Relaxed structures from a DFT study of WF6 adsorbed on chlorinated α-Al2O3(0001), with 5.1 terminal Cl and 5.1 bridging OH per nm²

They can include metastable forms and reference structures, such as a clean host or a free molecule. Learned potentials proposed many of the starting structures, and made any amorphous part.

A slab (Al56Cl14F6H14O84W), relaxed in r2SCAN+rVV10 with the first 49 atoms held:
175
Lattice="12.5758 0 0 -6.2879 10.891 0 0 0 33" pbc="T T F"
Cl 7.958 1.451 5
Cl 3.473 2.996 5
Cl -1.035 4.543 5
Cl 7.07 6.114 5
Cl 2.557 7.667 5
Cl -1.926 9.218 5
Cl 6.163 10.778 5.001
H 1.761 1.189 6.833
H 9.84 2.751 6.829
H 5.354 4.301 6.833
H 0.86 5.86 6.831
H -3.632 7.416 6.831
H 4.453 8.972 6.831
H -0.038 10.528 6.832
Al 7.937 1.525 7.087
Al 3.446 3.079 7.087
Al -1.046 4.635 7.087
Al 7.04 6.192 7.087
Al 2.547 7.748 7.087
Al -1.944 9.303 7.087
Al 6.141 10.86 7.087
O 1.212 1.088 7.631
O 9.296 2.645 7.631
O 4.805 4.2 7.631
O 0.312 5.756 7.629
O -4.177 7.312 7.631
O 3.905 8.868 7.629
O -0.585 10.424 7.63
O 10.987 0.624 7.8
O 3.785 1.535 7.829
O 6.496 2.179 7.801
O -0.706 3.09 7.828
O 2.005 3.735 7.8
O 7.378 4.646 7.828
O -2.487 5.291 7.801
O 2.886 6.202 7.827
O 5.598 6.847 7.8
O -1.605 7.758 7.828
O 1.106 8.403 7.801
O 6.479 9.314 7.828
O -3.385 9.959 7.801
O 1.988 10.87 7.827
Al 5.338 1.126 8.641
Al 0.847 2.682 8.64
Al 8.931 4.238 8.641
Al 4.44 5.794 8.639
Al -0.051 7.349 8.64
Al -4.543 8.906 8.641
Al 3.542 10.462 8.64
Al 2.735 0.52 8.988
Al 10.82 2.076 8.986
Al 6.328 3.632 8.986
Al 1.837 5.187 8.985
Al -2.656 6.745 8.984
Al 5.43 8.301 8.988
Al 0.938 9.855 8.985
O 4.309 0.077 9.879
O 6.748 0.545 9.914
O 9.613 0.965 9.928
O -0.184 1.633 9.883
O 2.254 2.101 9.913
O 5.121 2.52 9.921
O 7.902 3.189 9.882
O 10.338 3.657 9.912
O 0.627 4.074 9.922
O 3.411 4.745 9.877
O 5.849 5.215 9.912
O 8.71 5.632 9.923
O -1.084 6.302 9.877
O 1.356 6.767 9.906
O 4.219 7.188 9.921
O 7.001 7.86 9.883
O -3.137 8.325 9.913
O -0.273 8.743 9.921
O 2.513 9.415 9.877
O 4.953 9.886 9.919
O -4.763 10.299 9.928
Al 12.566 0.006 10.749
Al 8.072 1.557 10.74
Al 3.581 3.114 10.734
Al -0.912 4.672 10.73
Al 7.172 6.228 10.737
Al 2.679 7.783 10.728
Al -1.81 9.337 10.737
Al 5.412 1.027 11.245
Al 0.916 2.588 11.247
Al 8.999 4.14 11.243
Al 4.51 5.697 11.244
Al 0.015 7.251 11.24
Al -4.477 8.81 11.248
Al 3.615 10.366 11.247
O 3.874 1.623 12.049
O 8.367 0.071 12.062
O 11.225 0.493 12.096
O 1.082 0.957 12.109
O 6.737 2.042 12.07
O 9.172 2.51 12.113
O -0.631 3.175 12.055
O 2.244 3.601 12.067
O 4.684 4.065 12.098
O 7.462 4.736 12.057
O -2.255 5.154 12.067
O 0.186 5.622 12.092
O 2.969 6.285 12.055
O 5.834 6.714 12.07
O 8.272 7.18 12.105
O -1.524 7.847 12.057
O 1.341 8.262 12.053
O 3.787 8.734 12.099
O 6.562 9.409 12.074
O -3.148 9.822 12.069
O -0.707 10.287 12.104
Al 2.663 0.511 12.991
Al 10.739 2.075 13.007
Al 6.255 3.624 12.998
Al 1.757 5.178 13.006
Al -2.732 6.737 13.003
Al 5.353 8.296 13.01
Al 0.867 9.84 13.001
Al 8.143 1.46 13.345
Al 3.66 3.021 13.331
Al -0.853 4.578 13.321
Al 7.238 6.131 13.335
Al 2.746 7.678 13.319
Al -1.74 9.241 13.338
Al -6.229 10.813 13.364
O 0.691 4.164 14.124
O 4.294 7.275 14.149
O 6.986 0.409 14.184
O 9.702 1.053 14.186
O 2.501 1.955 14.154
O 5.208 2.6 14.15
O -2 3.524 14.185
O 6.081 5.077 14.175
O 8.79 5.718 14.155
O 1.59 6.636 14.177
O -2.901 8.191 14.186
O -0.191 8.822 14.156
O 5.188 9.758 14.212
O -4.672 10.384 14.157
O -1.217 6.166 14.342
O 2.361 9.274 14.283
O -0.258 1.515 14.447
O 7.776 3.053 14.364
O 3.289 4.595 14.377
O 6.872 7.719 14.367
O -2.1 10.831 14.359
Al 5.545 1.06 14.899
Al 1.106 2.665 14.897
Al 9.132 4.177 14.895
Al 4.638 5.731 14.895
Al 0.147 7.278 14.897
Al -4.343 8.84 14.899
Al 3.712 10.373 14.89
H -1.749 6.056 15.15
H 1.862 9.165 15.115
H 11.739 1.422 15.223
H 7.224 2.947 15.159
H 2.799 4.404 15.21
H 6.338 7.591 15.172
H -2.654 10.725 15.152
Cl 1.667 3.194 16.863
Cl 3.353 10.139 16.944
Cl 5.55 1.162 16.987
Cl 9.144 4.273 16.985
Cl 4.741 5.887 16.978
Cl 0.072 7.304 16.985
Cl -4.369 8.957 16.99
F 11.686 1.522 17.33
F 9.743 1.762 19.049
F -0.873 3.5 19.004
W 11.569 1.681 19.193
F 0.818 1.551 19.33
F 5.195 10.747 19.355
F 11.431 1.879 21.007

A slab (Al56Cl14F6H14O84W), relaxed in r2SCAN+rVV10 with the first 49 atoms held:
175
Lattice="12.5758 0 0 -6.2879 10.891 0 0 0 33" pbc="T T F"
Cl 7.958 1.451 5
Cl 3.473 2.996 5
Cl -1.035 4.543 5
Cl 7.07 6.114 5
Cl 2.557 7.667 5
Cl -1.926 9.218 5
Cl 6.163 10.778 5.001
H 1.761 1.189 6.833
H 9.84 2.751 6.829
H 5.354 4.301 6.833
H 0.86 5.86 6.831
H -3.632 7.416 6.831
H 4.453 8.972 6.831
H -0.038 10.528 6.832
Al 7.937 1.525 7.087
Al 3.446 3.079 7.087
Al -1.046 4.635 7.087
Al 7.04 6.192 7.087
Al 2.547 7.748 7.087
Al -1.944 9.303 7.087
Al 6.141 10.86 7.087
O 1.212 1.088 7.631
O 9.296 2.645 7.631
O 4.805 4.2 7.631
O 0.312 5.756 7.629
O -4.177 7.312 7.631
O 3.905 8.868 7.629
O -0.585 10.424 7.63
O 10.987 0.624 7.8
O 3.785 1.535 7.829
O 6.496 2.179 7.801
O -0.706 3.09 7.828
O 2.005 3.735 7.8
O 7.378 4.646 7.828
O -2.487 5.291 7.801
O 2.886 6.202 7.827
O 5.598 6.847 7.8
O -1.605 7.758 7.828
O 1.106 8.403 7.801
O 6.479 9.314 7.828
O -3.385 9.959 7.801
O 1.988 10.87 7.827
Al 5.338 1.126 8.641
Al 0.847 2.682 8.64
Al 8.931 4.238 8.641
Al 4.44 5.794 8.639
Al -0.051 7.349 8.64
Al -4.543 8.906 8.641
Al 3.542 10.462 8.64
Al 2.735 0.52 8.987
Al 10.819 2.077 8.986
Al 6.328 3.632 8.987
Al 1.837 5.188 8.986
Al -2.655 6.744 8.986
Al 5.43 8.3 8.986
Al 0.938 9.855 8.986
O 4.308 0.078 9.88
O 6.747 0.546 9.912
O 9.61 0.964 9.923
O -0.184 1.635 9.88
O 2.255 2.102 9.913
O 5.119 2.52 9.924
O 7.901 3.19 9.88
O 10.34 3.658 9.914
O 0.627 4.076 9.924
O 3.41 4.746 9.88
O 5.848 5.214 9.913
O 8.712 5.632 9.924
O -1.081 6.301 9.88
O 1.357 6.769 9.913
O 4.22 7.187 9.923
O 7.003 7.857 9.88
O -3.135 8.325 9.913
O -0.271 8.743 9.923
O 2.511 9.414 9.88
O 4.95 9.881 9.912
O -4.763 10.299 9.924
Al 12.562 0.004 10.736
Al 8.071 1.559 10.737
Al 3.58 3.115 10.737
Al -0.911 4.671 10.739
Al 7.173 6.227 10.737
Al 2.682 7.783 10.737
Al -1.809 9.339 10.736
Al 5.408 1.03 11.245
Al 0.917 2.585 11.245
Al 9.002 4.141 11.246
Al 4.51 5.697 11.245
Al 0.018 7.253 11.245
Al -4.473 8.809 11.245
Al 3.611 10.364 11.245
O 8.36 0.068 12.059
O 11.224 0.487 12.069
O 1.088 0.954 12.103
O 3.869 1.624 12.059
O 6.733 2.044 12.07
O 9.173 2.51 12.104
O -0.621 3.18 12.061
O 2.241 3.6 12.071
O 4.681 4.066 12.104
O 7.462 4.736 12.059
O -2.249 5.156 12.072
O 0.19 5.622 12.107
O 2.971 6.291 12.059
O 5.835 6.711 12.07
O 8.274 7.178 12.104
O -1.521 7.846 12.059
O 1.344 8.267 12.069
O 3.782 8.733 12.103
O 6.563 9.402 12.059
O -3.148 9.823 12.069
O -0.709 10.29 12.102
Al 2.66 0.512 13.002
Al 10.745 2.068 13.003
Al 6.253 3.624 13.002
Al 1.762 5.18 13.004
Al -2.73 6.736 13.002
Al 5.354 8.291 13.002
Al 0.863 9.848 13.001
Al 8.141 1.463 13.337
Al 3.65 3.019 13.337
Al -0.841 4.575 13.34
Al 7.243 6.131 13.337
Al 2.751 7.687 13.337
Al -1.742 9.243 13.335
Al -6.232 10.797 13.335
O -0.189 8.83 14.149
O 6.983 0.412 14.182
O 9.692 1.049 14.155
O 2.493 1.968 14.182
O 5.202 2.606 14.155
O -1.999 3.524 14.184
O 0.711 4.161 14.162
O 6.086 5.08 14.182
O 8.795 5.718 14.155
O 1.594 6.635 14.184
O 4.303 7.273 14.155
O -2.897 8.191 14.182
O 5.186 9.747 14.182
O -4.68 10.385 14.155
O -0.312 1.498 14.352
O 7.775 3.055 14.358
O 3.285 4.611 14.359
O -1.204 6.166 14.367
O 6.877 7.722 14.359
O 2.385 9.277 14.36
O -2.106 10.834 14.357
Al 5.541 1.063 14.9
Al 1.049 2.614 14.896
Al 9.134 4.175 14.901
Al 4.645 5.732 14.901
Al 0.153 7.292 14.897
Al -4.339 8.843 14.9
Al 3.745 10.398 14.9
H 11.726 1.386 15.157
H 7.233 2.945 15.159
H 2.742 4.503 15.16
H -1.751 6.057 15.165
H 6.336 7.611 15.161
H 1.844 9.165 15.162
H -2.648 10.724 15.159
Cl 5.531 1.146 16.986
Cl 1.03 2.645 16.985
Cl 9.125 4.261 16.986
Cl 4.646 5.821 16.986
Cl 0.163 7.431 16.982
Cl -4.342 8.927 16.987
Cl 3.741 10.484 16.987
F -0.677 4.834 18.931
F 1.898 5.242 18.915
F 0.907 3.223 20.221
W 0.618 5.039 20.22
F 0.33 6.854 20.223
F -0.656 4.836 21.529
F 1.909 5.243 21.513

A slab (Al56Cl14F6H14O84W), relaxed in r2SCAN+rVV10 with the first 49 atoms held:
175
Lattice="12.5758 0 0 -6.2879 10.891 0 0 0 33" pbc="T T F"
Cl 7.958 1.451 5
Cl 3.473 2.996 5
Cl -1.035 4.543 5
Cl 7.07 6.114 5
Cl 2.557 7.667 5
Cl -1.926 9.218 5
Cl 6.163 10.778 5.001
H 1.761 1.189 6.833
H 9.84 2.751 6.829
H 5.354 4.301 6.833
H 0.86 5.86 6.831
H -3.632 7.416 6.831
H 4.453 8.972 6.831
H -0.038 10.528 6.832
Al 7.937 1.525 7.087
Al 3.446 3.079 7.087
Al -1.046 4.635 7.087
Al 7.04 6.192 7.087
Al 2.547 7.748 7.087
Al -1.944 9.303 7.087
Al 6.141 10.86 7.087
O 1.212 1.088 7.631
O 9.296 2.645 7.631
O 4.805 4.2 7.631
O 0.312 5.756 7.629
O -4.177 7.312 7.631
O 3.905 8.868 7.629
O -0.585 10.424 7.63
O 10.987 0.624 7.8
O 3.785 1.535 7.829
O 6.496 2.179 7.801
O -0.706 3.09 7.828
O 2.005 3.735 7.8
O 7.378 4.646 7.828
O -2.487 5.291 7.801
O 2.886 6.202 7.827
O 5.598 6.847 7.8
O -1.605 7.758 7.828
O 1.106 8.403 7.801
O 6.479 9.314 7.828
O -3.385 9.959 7.801
O 1.988 10.87 7.827
Al 5.338 1.126 8.641
Al 0.847 2.682 8.64
Al 8.931 4.238 8.641
Al 4.44 5.794 8.639
Al -0.051 7.349 8.64
Al -4.543 8.906 8.641
Al 3.542 10.462 8.64
Al 2.735 0.52 8.987
Al 10.819 2.077 8.985
Al 6.328 3.632 8.986
Al 1.837 5.188 8.986
Al -2.655 6.744 8.986
Al 5.429 8.3 8.986
Al 0.938 9.855 8.986
O 4.308 0.078 9.88
O 6.747 0.546 9.913
O 9.61 0.964 9.923
O -0.183 1.634 9.879
O 2.255 2.102 9.912
O 5.119 2.519 9.923
O 7.901 3.19 9.88
O 10.34 3.658 9.913
O 0.627 4.076 9.923
O 3.41 4.746 9.878
O 5.848 5.214 9.911
O 8.711 5.632 9.923
O -1.082 6.302 9.88
O 1.356 6.769 9.912
O 4.22 7.188 9.921
O 7.003 7.858 9.879
O -3.134 8.326 9.914
O -0.272 8.743 9.924
O 2.511 9.414 9.879
O 4.95 9.881 9.912
O -4.762 10.299 9.924
Al 12.562 0.003 10.737
Al 8.072 1.559 10.737
Al 3.58 3.115 10.736
Al -0.912 4.671 10.737
Al 7.173 6.227 10.736
Al 2.681 7.782 10.736
Al -1.809 9.339 10.739
Al 5.409 1.029 11.246
Al 0.916 2.585 11.244
Al 9.002 4.141 11.246
Al 4.51 5.697 11.243
Al 0.017 7.253 11.245
Al -4.473 8.809 11.245
Al 3.611 10.364 11.245
O 8.361 0.068 12.059
O 11.225 0.488 12.069
O 1.087 0.955 12.103
O 3.868 1.623 12.057
O 6.734 2.044 12.07
O 9.172 2.51 12.104
O -0.623 3.179 12.058
O 2.241 3.599 12.068
O 4.68 4.066 12.1
O 7.462 4.734 12.058
O -2.25 5.156 12.071
O 0.189 5.622 12.103
O 2.971 6.291 12.055
O 5.835 6.71 12.066
O 8.274 7.178 12.103
O -1.521 7.847 12.063
O 1.343 8.267 12.069
O 3.783 8.733 12.102
O 6.564 9.403 12.059
O -3.148 9.823 12.073
O -0.71 10.289 12.106
Al 2.659 0.514 13
Al 10.744 2.068 13.002
Al 6.252 3.624 13.001
Al 1.762 5.179 12.999
Al -2.731 6.736 13.004
Al 5.355 8.29 13.001
Al 0.864 9.847 13.003
Al 8.142 1.463 13.338
Al 3.648 3.019 13.334
Al -0.842 4.574 13.337
Al 7.241 6.129 13.334
Al 2.752 7.686 13.334
Al -1.741 9.243 13.342
Al -6.232 10.798 13.336
O 5.2 2.606 14.149
O 6.984 0.411 14.181
O 9.694 1.048 14.155
O 2.492 1.967 14.181
O -2 3.523 14.181
O 0.71 4.161 14.154
O 6.084 5.079 14.18
O 8.792 5.717 14.153
O 1.595 6.633 14.176
O 4.302 7.272 14.153
O -2.899 8.193 14.19
O -0.189 8.828 14.158
O 5.187 9.747 14.182
O -4.678 10.387 14.156
O 6.872 7.72 14.348
O -0.309 1.498 14.358
O 7.777 3.052 14.366
O 3.284 4.609 14.357
O -1.208 6.164 14.365
O 2.386 9.276 14.358
O -2.101 10.836 14.368
Al 5.547 1.069 14.899
Al 1.051 2.619 14.898
Al 9.135 4.177 14.901
Al 4.643 5.73 14.898
Al 0.156 7.283 14.896
Al -4.348 8.84 14.894
Al 3.745 10.397 14.899
H 11.724 1.388 15.159
H 7.236 2.936 15.168
H 2.741 4.5 15.158
H -1.746 6.048 15.168
H 6.336 7.611 15.154
H 1.846 9.163 15.161
H -2.655 10.735 15.161
Cl 5.585 1.212 16.982
Cl 1.045 2.703 16.986
Cl 9.153 4.292 16.986
Cl 4.632 5.815 16.985
Cl 0.196 7.357 16.984
Cl -4.436 8.902 16.981
Cl 3.733 10.483 16.986
F -1.705 9.478 18.739
F -2.465 7.01 19.08
F -0.279 7.864 20.201
W -2.036 8.407 20.197
F -3.793 8.947 20.2
F -1.605 9.805 21.309
F -2.364 7.344 21.66

A slab (Al56Cl14F6H14O84W), relaxed in r2SCAN+rVV10 with the first 49 atoms held:
175
Lattice="12.5758 0 0 -6.2879 10.891 0 0 0 33" pbc="T T F"
Cl 7.958 1.451 5
Cl 3.473 2.996 5
Cl -1.035 4.543 5
Cl 7.07 6.114 5
Cl 2.557 7.667 5
Cl -1.926 9.218 5
Cl 6.163 10.778 5.001
H 1.761 1.189 6.833
H 9.84 2.751 6.829
H 5.354 4.301 6.833
H 0.86 5.86 6.831
H -3.632 7.416 6.831
H 4.453 8.972 6.831
H -0.038 10.528 6.832
Al 7.937 1.525 7.087
Al 3.446 3.079 7.087
Al -1.046 4.635 7.087
Al 7.04 6.192 7.087
Al 2.547 7.748 7.087
Al -1.944 9.303 7.087
Al 6.141 10.86 7.087
O 1.212 1.088 7.631
O 9.296 2.645 7.631
O 4.805 4.2 7.631
O 0.312 5.756 7.629
O -4.177 7.312 7.631
O 3.905 8.868 7.629
O -0.585 10.424 7.63
O 10.987 0.624 7.8
O 3.785 1.535 7.829
O 6.496 2.179 7.801
O -0.706 3.09 7.828
O 2.005 3.735 7.8
O 7.378 4.646 7.828
O -2.487 5.291 7.801
O 2.886 6.202 7.827
O 5.598 6.847 7.8
O -1.605 7.758 7.828
O 1.106 8.403 7.801
O 6.479 9.314 7.828
O -3.385 9.959 7.801
O 1.988 10.87 7.827
Al 5.338 1.126 8.641
Al 0.847 2.682 8.64
Al 8.931 4.238 8.641
Al 4.44 5.794 8.639
Al -0.051 7.349 8.64
Al -4.543 8.906 8.641
Al 3.542 10.462 8.64
Al 2.734 0.521 8.986
Al 10.819 2.076 8.986
Al 6.328 3.632 8.987
Al 1.838 5.187 8.987
Al -2.655 6.743 8.985
Al 5.429 8.3 8.986
Al 0.938 9.857 8.986
O 4.308 0.08 9.876
O 6.748 0.548 9.914
O 9.608 0.963 9.925
O -0.184 1.635 9.88
O 2.254 2.104 9.912
O 5.121 2.521 9.925
O 7.899 3.19 9.882
O 10.339 3.658 9.912
O 0.628 4.077 9.924
O 3.411 4.744 9.882
O 5.848 5.213 9.914
O 8.711 5.631 9.925
O -1.082 6.301 9.879
O 1.357 6.769 9.912
O 4.22 7.188 9.922
O 7.002 7.857 9.88
O -3.135 8.324 9.908
O -0.271 8.742 9.92
O 2.51 9.415 9.88
O 4.949 9.882 9.911
O -4.764 10.3 9.921
Al 12.562 0.004 10.735
Al 8.07 1.562 10.741
Al 3.583 3.112 10.741
Al -0.912 4.67 10.735
Al 7.172 6.226 10.738
Al 2.682 7.783 10.733
Al -1.81 9.339 10.729
Al 5.408 1.031 11.248
Al 0.919 2.586 11.245
Al 8.998 4.141 11.247
Al 4.511 5.693 11.248
Al 0.018 7.255 11.243
Al -4.474 8.808 11.241
Al 3.608 10.367 11.244
O 3.864 1.634 12.048
O 8.357 0.067 12.07
O 11.224 0.487 12.069
O 1.091 0.954 12.103
O 6.729 2.039 12.083
O 9.172 2.506 12.097
O -0.62 3.181 12.056
O 2.241 3.604 12.076
O 4.683 4.067 12.117
O 7.46 4.734 12.064
O -2.25 5.157 12.071
O 0.189 5.625 12.105
O 2.969 6.291 12.056
O 5.835 6.711 12.07
O 8.273 7.179 12.101
O -1.521 7.846 12.057
O 1.342 8.268 12.071
O 3.782 8.737 12.099
O 6.564 9.404 12.057
O -3.15 9.82 12.054
O -0.703 10.286 12.088
Al 2.674 0.513 12.998
Al 10.742 2.068 12.994
Al 6.253 3.617 13.03
Al 1.761 5.183 12.999
Al -2.732 6.742 12.998
Al 5.355 8.293 12.997
Al 0.856 9.852 13.005
Al 8.133 1.463 13.345
Al 3.647 3.019 13.343
Al -0.84 4.577 13.334
Al 7.24 6.13 13.336
Al 2.748 7.689 13.327
Al -1.742 9.253 13.322
Al -6.224 10.799 13.334
O 4.298 7.279 14.14
O 6.976 0.404 14.213
O 9.691 1.051 14.16
O 2.486 1.971 14.188
O 5.179 2.595 14.173
O -1.995 3.521 14.173
O 0.712 4.167 14.16
O 6.085 5.082 14.194
O 8.796 5.726 14.152
O 1.594 6.637 14.182
O -2.893 8.199 14.18
O -0.195 8.833 14.153
O 5.191 9.749 14.181
O -4.674 10.386 14.156
O 7.785 3.064 14.34
O -2.099 10.863 14.269
O -0.313 1.498 14.35
O 3.293 4.617 14.385
O -1.204 6.164 14.372
O 6.877 7.722 14.359
O 2.386 9.274 14.358
Al 1.041 2.618 14.894
Al 9.138 4.178 14.88
Al 4.648 5.75 14.901
Al 0.15 7.292 14.889
Al -4.338 8.842 14.898
Al 3.746 10.395 14.887
Al 5.566 1.09 14.98
H 11.715 1.395 15.147
H -2.645 10.743 15.063
H 7.292 2.885 15.172
H 2.729 4.51 15.17
H -1.756 6.046 15.166
H 6.344 7.602 15.166
H 1.852 9.149 15.162
F 6.526 1.991 16.343
F 4.824 0.538 16.532
Cl 0.979 2.681 16.988
Cl 9.232 4.303 16.968
Cl 4.727 6.014 16.98
Cl 0.201 7.441 16.982
Cl -4.357 8.909 16.989
Cl 3.746 10.468 16.983
F 4.291 2.907 17.116
W 5.38 1.833 18.156
F 6.445 3.317 18.324
Cl 6.837 0.181 18.515
F 3.82 0.991 18.638
F 5.272 2.197 19.949

A slab (Al56Cl14F6H14O84W), relaxed in r2SCAN+rVV10 with the first 49 atoms held:
175
Lattice="12.5758 0 0 -6.2879 10.891 0 0 0 33" pbc="T T F"
Cl 7.958 1.451 5
Cl 3.473 2.996 5
Cl -1.035 4.543 5
Cl 7.07 6.114 5
Cl 2.557 7.667 5
Cl -1.926 9.218 5
Cl 6.163 10.778 5.001
H 1.761 1.189 6.833
H 9.84 2.751 6.829
H 5.354 4.301 6.833
H 0.86 5.86 6.831
H -3.632 7.416 6.831
H 4.453 8.972 6.831
H -0.038 10.528 6.832
Al 7.937 1.525 7.087
Al 3.446 3.079 7.087
Al -1.046 4.635 7.087
Al 7.04 6.192 7.087
Al 2.547 7.748 7.087
Al -1.944 9.303 7.087
Al 6.141 10.86 7.087
O 1.212 1.088 7.631
O 9.296 2.645 7.631
O 4.805 4.2 7.631
O 0.312 5.756 7.629
O -4.177 7.312 7.631
O 3.905 8.868 7.629
O -0.585 10.424 7.63
O 10.987 0.624 7.8
O 3.785 1.535 7.829
O 6.496 2.179 7.801
O -0.706 3.09 7.828
O 2.005 3.735 7.8
O 7.378 4.646 7.828
O -2.487 5.291 7.801
O 2.886 6.202 7.827
O 5.598 6.847 7.8
O -1.605 7.758 7.828
O 1.106 8.403 7.801
O 6.479 9.314 7.828
O -3.385 9.959 7.801
O 1.988 10.87 7.827
Al 5.338 1.126 8.641
Al 0.847 2.682 8.64
Al 8.931 4.238 8.641
Al 4.44 5.794 8.639
Al -0.051 7.349 8.64
Al -4.543 8.906 8.641
Al 3.542 10.462 8.64
Al 2.735 0.52 8.987
Al 10.819 2.076 8.986
Al 6.328 3.632 8.988
Al 1.836 5.187 8.985
Al -2.655 6.744 8.986
Al 5.43 8.3 8.986
Al 0.938 9.856 8.985
O 4.308 0.078 9.88
O 6.745 0.547 9.912
O 9.611 0.966 9.923
O -0.186 1.635 9.88
O 2.254 2.102 9.911
O 5.118 2.521 9.924
O 7.902 3.19 9.884
O 10.339 3.657 9.914
O 0.626 4.075 9.923
O 3.41 4.746 9.878
O 5.85 5.215 9.916
O 8.712 5.632 9.925
O -1.083 6.301 9.879
O 1.357 6.767 9.907
O 4.221 7.186 9.92
O 7.002 7.858 9.882
O -3.136 8.325 9.914
O -0.272 8.744 9.919
O 2.512 9.415 9.875
O 4.951 9.884 9.912
O -4.764 10.298 9.924
Al 12.562 0.006 10.738
Al 8.073 1.556 10.739
Al 3.578 3.115 10.733
Al -0.912 4.67 10.737
Al 7.175 6.227 10.74
Al 2.681 7.783 10.729
Al -1.809 9.338 10.736
Al 5.409 1.029 11.245
Al 0.912 2.585 11.246
Al 9.001 4.137 11.249
Al 4.51 5.699 11.244
Al 0.018 7.252 11.24
Al -4.475 8.812 11.246
Al 3.611 10.366 11.246
O 8.359 0.077 12.048
O 11.217 0.486 12.081
O 1.087 0.95 12.094
O 3.87 1.622 12.059
O 6.732 2.047 12.071
O 9.176 2.51 12.119
O -0.626 3.178 12.065
O 2.24 3.599 12.067
O 4.681 4.068 12.103
O 7.462 4.739 12.063
O -2.251 5.155 12.071
O 0.189 5.623 12.1
O 2.972 6.291 12.057
O 5.834 6.714 12.078
O 8.271 7.181 12.106
O -1.519 7.849 12.054
O 1.342 8.264 12.053
O 3.787 8.727 12.084
O 6.559 9.402 12.063
O -3.147 9.825 12.071
O -0.705 10.289 12.103
Al 2.654 0.512 12.999
Al 10.745 2.061 13.035
Al 6.252 3.628 12.999
Al 1.761 5.185 12.998
Al -2.728 6.739 12.995
Al 5.344 8.298 12.999
Al 0.878 9.846 12.995
Al 8.136 1.461 13.338
Al 3.647 3.019 13.33
Al -0.845 4.576 13.333
Al 7.239 6.139 13.343
Al 2.752 7.696 13.323
Al -1.731 9.244 13.334
Al 6.335 10.796 13.336
O 0.708 4.171 14.15
O 6.976 0.413 14.179
O 9.664 1.048 14.194
O 2.493 1.967 14.177
O 5.197 2.61 14.157
O -2 3.53 14.196
O 6.083 5.084 14.188
O 8.794 5.724 14.156
O 1.599 6.644 14.18
O 4.301 7.277 14.162
O -2.892 8.189 14.17
O -0.181 8.829 14.155
O 5.17 9.74 14.189
O -4.687 10.385 14.153
O -0.301 1.505 14.333
O 3.277 4.609 14.349
O 2.39 9.309 14.265
O 7.768 3.06 14.361
O -1.206 6.17 14.351
O 6.888 7.73 14.392
O -2.104 10.828 14.374
Al 5.539 1.066 14.892
Al 1.048 2.624 14.879
Al 9.127 4.18 14.892
Al 4.633 5.728 14.893
Al 0.155 7.286 14.897
Al -4.32 8.851 14.897
Al 3.769 10.424 14.977
H -1.752 6.065 15.149
H 1.847 9.181 15.06
H 11.808 1.303 15.173
H 7.211 2.959 15.153
H 2.739 4.495 15.153
H 6.31 7.641 15.169
H -2.641 10.698 15.176
F 11.084 0.355 16.337
F 3.061 9.831 16.529
Cl 5.606 1.182 16.986
Cl 1.085 2.75 16.968
Cl 9.1 4.294 16.987
Cl 4.584 5.75 16.987
Cl 0.123 7.343 16.988
Cl -4.116 9.034 16.976
F 5.301 8.929 17.196
W 4.392 10.211 18.176
F 12.315 0.125 18.369
Cl 9.285 1.041 18.436
F 3.295 8.822 18.667
F 4.672 10.107 19.984
